Computed values

crystal, symmetry, case, functional, result
NbCr2Si, Ama2, on the lattice of Ta2NbSi, AM05, magnetization M 0.0 μ_B/atom
MoNiAl, "P-6m2, #187", -, EAM (force field), minimum optical phonon frequency ω_min at the Γ point (imaginary modes negative) 30.34 cm⁻¹
As2SSe2, "C2/m, #12", -, SOGGA11-X, calculated min. direct gap 2.796 eV
LiCa4Al3N6, "Im-3m, #229", -, DFT (PBEsol), ΔE_f -0.5 eV per atom
NbMoPd, "P4/nmm, #129", -, DFT-LDA, density of states N(E) averaged over approximately E_F ± 0.2 eV 0.695 states/eV per atom
YCl (yttrium monochloride), "R-3m, #166", -, HSE03, volume 31 Å^3/atom
Ag2InBS4, "I-4, #82", +3% biaxial strain in the (001) plane, HSE06 hybrid DFT, calculated min. direct gap 2.335 eV
KGaSi, "P6_3/mmc, #194", -, DFT-LDA, minimum optical phonon frequency ω_min at the Γ point (imaginary modes negative) 52.50 cm⁻¹